Calculated properties

Task: estimate the one-shot HSE06 on r2SCAN+rVV10 orbitals and geometries result for a slab model of the monoclinic ZrO2 (111) surface (P21/c, free-standing, 6 cation layers) (bare, Al_Zr (1) with H_i (1) per 49 Å² cell, both in the surface cation layer) (remark: the same calculation in r2SCAN+rVV10 missed its lab check; includes a lasting rearrangement of the host).
Answer: segregation energy from the film's middle (negative if favorable) -1.104 eV per Al

Task: estimate the LAK on r2SCAN geometries result for an In atom (bonded to 6 O; 3.75 Å from the defect) at an O vacancy holding two H (charge 0; as two H on metals; the missing O was bonded to 2 In and 1 Ga; nearest metals In at 1.8 Å, Ga at 2.0 Å, In at 2.9 Å, Zn at 3.1 Å and In at 3.3 Å) in amorphous In-Ga-Zn-O (In:Ga:Zn = 3:1:1) (remark: such values missed their lab check, which had only other elements; a learned potential made the glass; includes a lasting rearrangement of the glass).
Answer: quadrupole coupling C_Q of ¹¹⁵In 136 MHz